DFT results

formula  symmetry  case  functional  remark  density of states within about 0.2 eV of the Fermi level [states/eV per atom]
NiPdHf  No. 107  (100) facet, thickness t = 8.2 Å  v2-sregTM  -  0.560
Al₂Ag₅  No. 166  (101̄1) facet, thickness t = 5.0 Å  DFT-r2SCAN  doubtful: the cells may differ in a second way, such as a distortion that only some of them made, so their differences needn't come from the stated change  0.304
Ir₂CaB₂  No. 70  (010) facet, thickness t = 9.2 Å  rMS-RPBEl  -  0.398
Mo₃Ta₅  No. 123  (110) facet, thickness t = 11.4 Å  DFT-r2SCAN  -  0.729